Simulation summary

According to SevenNet-0 (machine-learned potential), Au1 Ga1 O3 in C2/c has a ΔHf of -0.84 eV per atom.